Simulation summary

the 180° domain wall on (110) in polar orthorhombic (Pca21) HfO2 (with the tetragonal pattern kept and the polar layers shifted by half a cell) was studied in r²SCAN+rVV10, where its mean Hf bond length inside a domain equals 2.143 Å, its average bond length of Hf at the domain wall equals 2.171 Å and its mean hafnium bond length at the transition state of the moving domain wall equals 2.160 Å.
Within r²SCAN+rVV10, the 180° domain wall on (010) in polar orthorhombic (Pca21) Hf0.5Zr0.5O2 (with the tetragonal pattern reversed and the polar layers in register, which is locally Pbca, cations ordered in planes that alternate along c, at -1% biaxial strain across the polar axis) is found to have a mean Hf bond length inside a domain of 2.135 Å, a mean Zr bond length inside a domain of 2.150 Å, an average bond length of Hf at the domain wall of 2.133 Å, an average bond length of Zr at the domain wall of 2.149 Å, a mean hafnium bond length at the transition state of the moving domain wall of 2.174 Å and a mean zirconium bond length at the transition state of the moving domain wall of 2.184 Å.